{"formula": "Cl_O in a-In2O3", "xc": "HSE06", "remark": "a learned potential made the glass; not checked against measurements; the sites that gave a value needn't be typical", "standard deviation over sites of the reaction energy of filling the O vacancy (from ½Cl2, charge +2 when empty and +1 when filled, Fermi level at the conduction band minimum) [eV]": 0.20}
{"formula": "fluorine substituting for oxygen in amorphous indium zinc oxide with In:Zn = 1:1", "xc": "HSE06", "remark": "a learned potential made the glass; not checked against measurements", "standard deviation over sites of the reaction energy of filling the O vacancy (from ½F2, charge +2 when empty and +1 when filled, Fermi level at the conduction band minimum) [eV]": 0.38}
{"formula": "F on O's site in amorphous Ga-Zn oxide (Ga:Zn = 1:5)", "xc": "HSE06 (relaxed in HSE06)", "remark": "a learned potential made the glass; not checked against measurements", "standard deviation over sites of the reaction energy of filling the O vacancy (from ½F2, charge 0 when empty and +1 when filled, Fermi level at the conduction band minimum) [eV]": 0.34}
{"formula": "Cl_O in a-InGaZnO4", "xc": "HSE06 (relaxed in HSE06)", "remark": "a learned potential made the glass; not checked against measurements", "standard deviation over sites of the reaction energy of filling the O vacancy (from ½Cl2, charge 0 when empty and +1 when filled, Fermi level at the conduction band minimum) [eV]": 0.64}